{"formula": "BiSbIn6S12", "sg": "Pm", "xc": "revTPSS", "remark": "doubtful: it includes the strain energy of another functional's geometry", "mixing enthalpy with respect to P21/m BiIn3S6 and P21/m SbIn3S6 [meV/atom]": -0.317}